| formula | system | functional | remark | infrared intensity I⊥ (per cell, field perpendicular to the surface plane) [km/mol] |
|---|---|---|---|---|
| α-quartz SiO2(10-10) with 7.6 vicinal silanols per nm² | band of the antisymmetric Si-C stretch of CH3 bonded to Si (mixed with the rock of CH3 bonded to Si; one mode per cell) at the reacting site after the step O-H* + SiMe3(NMe2) → O-SiMe3* + HNMe2, 1.3 nm² cell | GGA-PBEsol | not checked against measurements; the product may have lower forms; less sure, as it couples to atoms that were held | 0.1 |
| β-Si3N4(0001) surface terminated with 6.0 NH2 and 6.0 NH per nm² | band of the N-H stretch of weakly hydrogen-bonded NH bonded to two Si (one mode per cell) at the reacting site after the step N-H* + MoCl5 → N-MoCl4* + HCl, cell area 1.5 nm² | rev-vdW-DF2 | not checked against measurements; other bonds also changed, which the equation doesn't show; the product may have lower forms | 22 |